Calculated properties

With SG4, we obtain for Ti6InGaO2 [Amm2] (remark: doubtful: it includes the strain energy of another functional's geometry) an energy of mixing from Ti3GaO and Ti3InO in the Cmcm structure of 9.158 meV/atom.